At the HSE06 level, the point defect C_O (next to 2 Ni and 1 W) in wolframite nickel tungstate (substituted fraction x = 1/16) (remark: not the ground state) shows a cell parameter a of 4.626 Å, a b of 5.698 Å, a c of 4.922 Å, a ⟨d_NN⟩ (dopant site, 3-fold coordination) of 1.984 Å and a per-atom volume change ΔV/V_0 of 1.071 %. According to r2SCAN, In₂Zr₉Sc (P4/mmm, No. 123) has a cell parameter a of 4.488 Å and a c of 13.55 Å. According to r2SCAN, the point defect Hg_Ga (14-fold site) in Ga₄PtIr₃ (P4/mmm, No. 123) (substituted fraction x = 1/16) has a cell parameter a of 2.914 Å, a c of 13.52 Å, a ⟨d_NN⟩ (dopant site, 14-fold coordination) of 2.879 Å and a per-atom volume change ΔV/V_0 of 1.545 %. At the r2SCAN level, B substituting for C (next to 1 Si and 3 Ti) in WTiSi3C5 (P3m1) (1 in 20) shows a cell parameter a of 3.137 Å, a c of 13.49 Å, a ⟨d_NN⟩ (dopant site, 4-fold coordination) of 2.018 Å and a per-atom volume change ΔV/V_0 of 0.788 %.